Calculated properties

When thermal atomic layer deposition of Ru on Ru(0001) using [RuCl2(CO)3]2 and HCOOH (doses: 10 Pa for 2 s then 100 Pa for 10 s, with 5 s purges) is calculated with a mean-field microkinetic model on rev-vdW-DF2 (worse than guessing on published processes) (remark: this model missed its lab check; the model has no sink for the precursor's carbon, so any that stays limits growth; no growth of Ru; that may be false, as this functional puts deposition too far uphill), the net number of Ru atoms deposited per unit area per cycle at 100 °C is 0.00 atoms/nm² and the net number of Ru atoms deposited per unit area per cycle at 200 °C is 0.014 atoms/nm². When tetrakis(ethylmethylamido)hafnium adsorbed on a full inhibitor layer of aniline (bound by aniline + OH* → C6H6N* + H2O; 4.2 per nm²), less one molecule per cell, on a-HfO2 (6.7 OH/nm²) (1.19 nm² supercell) is calculated with r2SCAN+rVV10 (remark: not checked against measurements; crowded by its periodic images; one patch of a glass that a learned potential made), the adsorption energy for molecular (undissociated) adsorption, negative if favorable is -0.98 eV. We ran harmonic transition-state theory on rev-vdW-DF2 on the reaction AlH(Cp)* → AlH* + (Cp)* on Al/Ir-terminated IrAl(110) (remark: this method missed its lab check on barriers; only an estimate, as no saddle converged) and found that its log₁₀ of the forward rate constant kf (s⁻¹) at 200 °C is 5.6, its log₁₀ of the forward rate constant kf (s⁻¹) at 300 °C is 7.0, its log₁₀ of the forward rate constant kf (s⁻¹) at 400 °C is 8.0 and its lg(k_rev/s⁻¹) at 300 °C, site-normalised, unit coverages is 7.7. When the gas-phase reaction Ge(NCO)4 → Ge(NCO)3 + NCO is calculated with a collision-limit estimate on CCSD(T)//PBE0-D3(BJ) (remark: not checked against measurements), the upper limit of log10 k∞ (k∞ in s⁻¹) at 200 °C is -25.6, the upper limit of log10 k∞ (k∞ in s⁻¹) at 300 °C is -17.7 and the upper limit of log10 k∞ (k∞ in s⁻¹) at 400 °C is -12.1. When interstitial B in 2H-MoTe2 (P63/mmc) is calculated with DD-RSH-CAM (remark: a lower state may be missing; a charge may not be stable; this method missed its lab check on levels), the free-to-bound emission linewidth at 300 K (electron capture in charge state +1) is 0.24 eV. When a Ga atom (with a share of the trapped electrons; neighbours O at 1.87, 1.91 and 1.96 Å; nearest metal In at 2.73 Å; 4.15 Å from the defect) at interstitial H (charge -1; as a hydroxyl; nearest metals Ga at 2.4 Å, Zn at 2.6 Å, In at 2.7 Å, In at 2.7 Å and Zn at 3.0 Å) in amorphous In-Ga-Zn oxide (In:Ga:Zn = 1:3:6) is calculated with LAK on r2SCAN geometries (remark: such values missed their lab check; a learned potential made the glass; metals trap two of the electrons, and in HSE06 such forms are almost never as stable as charge +1), the gallium-71 quadrupolar coupling C_Q is 17.8 MHz and the asymmetry parameter η of the electric field gradient tensor is 0.72. We ran LAK with a full core hole on r2SCAN geometries on an O atom (neighbours Ga at 1.88 Å (which has 5 O), In at 2.05 Å (6 O), In at 2.32 Å (7 O)) in amorphous In-Ga oxide (In:Ga = 1:1) (defect-free, quenched sample 1, 1 eV broadening, energy scale calibrated to ZnO's measured peak) (remark: not checked against measurements; a learned potential made the glass) and found that its X-ray absorption cross-section σ at O K-edge peak 1 of 2 is 1.21 Mb and its absolute height of the 2nd of 2 peaks in the oxygen K-edge absorption spectrum is 0.55 Mb. When the ligand substitution [Co(H2O)6]²⁺ + C2H3O2⁻ ⇄ [Co(C2H3O2)(H2O)5]⁺ + H2O in aqueous medium (ligand, in any protonation state: acetate) is calculated with ωB97M-V/SMD//B3LYP-D4 with no outer waters (remark: this method missed its lab check; the method's mean absolute error on like measurements is 8.1 log units), the log10 of the stability constant at 25 °C is 7.4 and the ΔrG° at 25 °C is -42.2 kJ/mol. When the reaction Ca-O + H2O → Ca-OH + H-O of one molecule with one Ca-O bond in amorphous CaMgSi2O6 network (at one 2.45 Å bond picked for a low transition state and for a low product, with the attacked Ca bonded to 5 O, and the leaving O to 1 Si, 1 Mg and 1 Ca at angles of 98° and 137° to the bond) is calculated with rev-vdW-DF2 on r2SCAN+rVV10 geometries (remark: the same calculation in r2SCAN+rVV10 missed its lab check on reaction energies; a learned potential made the glass; other bonds change too; the search is unsure in glasses with a metal), the energy of reaction from the separated gas molecule and glass, negative when energetically favored is -0.92 eV. We ran DD-RSH-CAM on a Si-for-Ge substitution (Si_Ge) in cristobalite-like GeSe2 (I-42d) (remark: this charge state isn't settled) and found that its nearest-neighbour distance dNN of Si (neighbour: Se), charge 0 is 2.27 Å, its off-center distance of the Si dopant, charge state 0 is 0.01 Å, its nearest-neighbour distance dNN of Si (neighbour: Se), charge -2 is 2.23 Å and its off-center distance of the Si dopant, charge state -2 is 0.13 Å. We ran a collision-limit estimate on CCSD(T)//PBE0-D3(BJ) on the gas-phase reaction Cr(CO)5(py) → Cr(CO)4(py) + CO (py: pyridine) (remark: not checked against measurements) and found that its upper limit of log10 k∞ (k∞ in s⁻¹) at 200 °C is 2.3, its upper limit of log10 k∞ (k∞ in s⁻¹) at 300 °C is 5.2 and its upper limit of log10 k∞ (k∞ in s⁻¹) at 400 °C is 7.3. We ran LAK + Boltzmann transport with a constant mean free path on Pt9Sc5Si7 (P-6) (structure optimized with r2SCAN) (remark: the same calculation in r2SCAN missed its lab check; so anisotropic that a polycrystal's value can lie far from the mean) and found that its Hall carrier concentration nH at 295 K (from the magnitude of the mean RH) is 0.559 ×10²² cm⁻³ and its 295 K Hall mobility per nm of MFP is 1.61 cm² V⁻¹ s⁻¹. When Ca3AuN (Pm-3m) (r2SCAN structure) is calculated with LAK + Boltzmann transport with a constant mean free path (remark: not checked against measurements), the orbital magnetoresistance with the field perpendicular to the current (three-axis average, field × mean free path = 100 T nm) is 0.92 %, the orbital magnetoresistance with the field perpendicular to the current (three-axis average, field × mean free path = 1000 T nm) is 33 %, the longitudinal Lorentz-force magnetoresistance Δρ/ρ0 (three-axis mean, B × mean free path = 100 T nm) is 0.27 % and the longitudinal Lorentz-force magnetoresistance Δρ/ρ0 (three-axis mean, B × mean free path = 1000 T nm) is 5.8 %. When the removal of one surface atom as SiCl2(g) on Si(100)-(2×1), with one OH and one H on each dimer, and every OH on the same side of the row, after replacing 1.7 OH per nm² by Cl (1.18 nm² cell) is calculated with RPBE//r2SCAN+rVV10 (remark: not checked against measurements; an upper bound), the E_rem, lowest value among the sites found, any ligands sourced from the surface is 4.87 eV. When NMe3 adsorbed on bare Mo(110) (molecular adsorbate, areal density 0.89 nm⁻²) is calculated with r2SCAN+rVV10, the Bader net charge on the adsorbed molecule or its fragments is -0.03 e and the ΔΦ is -1.03 eV. When gaseous CoO2 (name: cobalt dioxide) is calculated with binary-encounter-Bethe (BEB) theory on Hartree-Fock orbitals with an ωB97M-V threshold (remark: not checked against measurements; its ionization threshold is unsure; Hartree-Fock's electronic state may differ from DFT's; a ground state's spin is unsure; spin-contaminated), the electron-impact total ionization cross section (TICS) at 100 eV is 5.34 Å², the electron-impact total ionization cross section (TICS) at 200 eV is 4.94 Å², the electron-impact total ionization cross section (TICS) at 500 eV is 3.35 Å² and the electron-impact total ionization cross section (TICS) at 1000 eV is 2.17 Å².